Simulation summary

We ran HSE on the C_O–Ga_Al complex in α-aluminium oxide (charge 0, spin 1, about C1 symmetry, nucleus: O with 4 Al at 1.86 to 2.06 Å, 2.6 Å from the atom with the most spin) and found that its smallest-magnitude principal value of the ¹⁷O hyperfine tensor is -10.5 MHz, its intermediate-magnitude principal value of the ¹⁷O hyperfine tensor is -10.9 MHz, its principal component of A(¹⁷O) with the largest absolute value is -26.5 MHz and its core-polarization contribution to the ¹⁷O isotropic hyperfine coupling constant is 4.02 MHz.